Formula & Symmetry & Case & Method & Remark & Ionization energy [eV] & measured \\
\hline
Zr₂HfSe₆ & - & free-standing 2D crystal & r²SCAN+rVV10 & - & 5.83 & - \\
Sb₄P₃I₃ & - & free-standing 2D crystal & PBEsol & doubtful & 5.06 & - \\
Al₂O₃(112̄0) surface & No. 148 & 4.8 Å thick film & PBEsol & - & 7.03 & - \\
rock salt AgCl(1 1 0) surface & - & 15.4 Å thick film & PBEsol & - & 5.53 & AgCl (Fm-3m): ionisation energy 6 eV (photoemission threshold) \\
SnSi₂(1 0 0) surface & No. 119 & 8.3 Å slab, dangling bonds saturated with H & PBE & - & 4.53 & - \\
PtSnTe₄ & - & thin (110)-oriented layer, ~11 Å thick ({100} of the parent cubic lattice) & PBEsol & - & 4.84 & - \\
ordered AlP₀.₇₅As₀.₂₅(112̄0) surface & No. 160 & 9.8 Å thick film & HSE06 & - & 6.04 & - \\
In₂O₃ & - & thin (0001)-oriented layer, thickness: approx. 10 Å & PBE & - & 6.38 & - \\
hexagonal diamond Sn(0001) surface & No. 194 & 15.1 Å slab, dangling bonds saturated with H & r2SCAN & - & 4.52 & - \\
SiSn & P-6m2 & (0001) surface, 13.9 Å film, hydrogen-capped & HSE06@PBE & - & 4.61 & - \\
anatase-type ZrO₂(0 0 1) surface & - & 13.5 Å thick film & PW91 & - & 5.98 & - \\
Cd₂MgCl₆ & No. 162 & free-standing 2D crystal, 2L & PBEsol+D3(BJ) & - & 7.92 & - \\
zinc blende GaSb(1 1 0) surface & - & 4.4 Å thick film & TPSS & - & 4.84 & ionisation energy 4.76 eV (single crystal, (110) face, photoelectric threshold) \\
rutile ZnF₂(0 0 1) surface & No. 136 & 7.8 Å thick film & HSE06@PBE & - & 9.47 & - \\
TiPtGe2 & Pmn21 & (100) surface, 3.7 Å film & PBE & - & 4.19 & - \\
WSSe & No. 8 & free-standing 2D crystal, thickness 1 layer & LDA & doubtful & 5.74 & - \\